First-principles data

Within r2SCAN+rVV10 with HSE06 band edges, the hexagonal BaNiO3 (10-10)/TiO2 (101) [P4_2/mnm] interface is found to have a valence band offset of the film with respect to the substrate of 0.0962 eV and a conduction band offset of the film with respect to the substrate of -0.0815 eV. Ia-3 Dy2O3(110) on Pm-3m SrTiO3(110) was studied in r2SCAN+rVV10 with HSE06 band edges (remark: 4f levels left out), where its valence band offset of the film with respect to the substrate equals 0.629 eV and its conduction band offset of the film with respect to the substrate equals 2.79 eV.